DFT results

EuI₂ (europium diiodide) (space group Pnma, orthorhombic) was studied in DD-r2SCANH, where its calculated Eg equals 3.17 eV.